Calculated properties

According to r2SCAN+SOC, electrons in LiHSO4 (P21/c) has a highest power factor normalised by the relaxation time at room temperature of 3.3 ×10¹⁰ W/(m K² s), a highest power factor normalised by the relaxation time at 600 K of 9.0 ×10¹⁰ W/(m K² s) and a highest power factor normalised by the relaxation time at 900 K of 16 ×10¹⁰ W/(m K² s).